crystal; space group; case; theory; remark; result
low-density a-InGaZnO4 (ρ = 5.53 g/cm³); -; "O vacancy holding one H (charge 0; as H on metal; the missing O was bonded to 4 In; nearest metals In at 2.1 Å, In at 2.2 Å, In at 2.6 Å, In at 2.7 Å and Ga at 3.6 Å)"; HSE06; "not checked against measurements; a learned potential made the glass"; relative energy referenced to the average of the two adjacent charge states (if positive, not stable at any Fermi level) 1.04 eV
clean (0001) surface of ruthenium; -; "surface Ru atom (bonded to 9 Ru, and to Cl of the adsorbate; level with the adsorbate-free surface's top heavy atom; one of 3 alike) beside reacted SiCl2 (split into ClSi (on Ru) and Cl (on Ru)), coverage 0.99 per nm²"; r²SCAN+rVV10; other products may be lower; "shortest Ru-Ru bond distance 2.58 Å; d_max(Ru–Ru) 2.75 Å; Ru–Cl bond length to the adsorbate 2.45 Å"
bare W(110) vs. amorphous Si3N4 (4.3 nm⁻² NH2, 4.3 nm⁻² NH); -; "initial uptake of HfCl4 after the inhibitor 3-hexyne (100 Pa; a full layer wherever it stays), precursor at 10 Pa"; transition-state theory on r²SCAN+rVV10 (no better than guessing on published processes); "this method missed its lab check on sticking probabilities; first steps on ideal surfaces, not a film's selectivity; one patch of a glass that a learned potential made; the limits are for a further step that takes 1 s or no time; the slab has a lower form; this approach missed its lab check on selectivity; uptake on Si3N4 may be too high; uptake on W(110) may be too low"; "minimum log10 ratio of the uptake rate on W(110) to that on Si3N4 at 150 °C -27.2; minimum log10 ratio of the uptake rate on W(110) to that on Si3N4 at 250 °C -25.5; minimum log10 ratio of the uptake rate on W(110) to that on Si3N4 at 350 °C -24.2; maximum log10 ratio of uptake rates, W(110) over Si3N4, at 150 °C (upper bound) -18.6; maximum log10 ratio of uptake rates, W(110) over Si3N4, at 250 °C (upper bound) -16.0; maximum log10 ratio of uptake rates, W(110) over Si3N4, at 350 °C (upper bound) -14.3"
reaction C2F6(g) + e⁻ → C2F5(g) + F⁻(g); -; parent molecule: hexafluoroethane; CCSD(T)//ωB97X-D3(BJ); not checked against measurements; reaction threshold energy from thermochemistry at 0 K 2.03 eV
Os; P63/mmc; free-standing 1.19 nm thick (10-10) film, 10 atomic layers, both faces Os-terminated and cut 0.79 Å above the next layer, 300 K, current along [1-210]; RPBE on rescaled r²SCAN geometries; "not checked against measurements; functionals differ widely on its moments"; "ballistic conductance per unit width at E − EF = -0.2 eV 18.2 G₀/nm; ballistic conductance per unit width at E − EF = -0.1 eV 19.5 G₀/nm; ballistic conductance per unit width at E − EF = +0.1 eV 19.3 G₀/nm; ballistic conductance per unit width at E − EF = +0.2 eV 19.6 G₀/nm"
W(CO)6(ads) on TiN(111) with NH termination, one NH on every next nitrogen lattice site; -; coverage 1.08 per nm², intact; vdW-DF2; "not checked against measurements; an idealized termination"; Ead (negative values indicate attraction to the surface) -0.43 eV
wurtzite aluminium nitride; -; complex of a H interstitial and a Ge substitutional on Al (H_i–Ge_Al), in its lowest form at each charge; DD-r²SCAN; "the pair may not be bound; not checked against measurements"; "P_min (q = -2, EF at VBM), lowest principal value of the elastic dipole tensor Pij (P > 0 for expansion) 12.1 eV; middle eigenvalue of the elastic dipole tensor, charge state -2, EF at the valence band maximum (positive for lattice expansion) 20.3 eV; highest principal component of the elastic dipole tensor, P_max (charge state -2, Fermi level at the valence band maximum, positive for expansion of the host) 24.6 eV"
carbon dangling bond (three silicon neighbors) with added fluorine near the interface between Al2O3 and the (0001) face of 4H-SiC; -; 1.0 Å into the 4H-SiC from interface 2, the C face, (000-1), of 4H-SiC against Al2O3; r2SCAN; "one site in one model; the site was built around H, so may be tight; a lower structure may be missing; the passivant doesn't stay bonded at the defect; the defect moves or rebonds away from this site; not checked against measurements"; binding energy of F relative to a free F atom (positive if bound), charge state -1 before and after binding 4.81 eV